## CrB-type yttrium monosilicide (001) surface, d_slab = 22.8 Å
hybrid DFT (HSE06) results
remark: doubtful: it includes the strain energy of another functional's geometry
surface energy: 1.25 J/m²

## Ba2Ag in I4/mmm, (110) surface, 11.5 Å film
DFT-PBEsol results
surface energy: 0.43 J/m²

## tetragonal MoTa (110) surface in I4/mmm, d_slab = 8.0 Å
DFT-PBEsol results
work function: 4.07 eV

## MnCo2Si in P4/mmm, Sb substituting for Si, 1 in 8
r2SCAN+rVV10 results
substitution energy: 1.82 eV